Computed values

With r2SCAN+rVV10, we obtain for Cu₂MoTe₄ (copper molybdenum telluride) [I-42m] a bulk elastic modulus of 25 GPa.
Calculations on Be4OsGe [F-43m] with r2SCAN yield a bulk elastic modulus of 189 GPa.
With PBEsol, we obtain for intermetallic MnFe₂In₃ [P4/mmm] (remark: not the ground state) a bulk elastic modulus of 102 GPa.
Calculations on intermetallic LaCoIn₆ [P4/mmm] with r2SCAN yield a bulk elastic modulus of 67 GPa.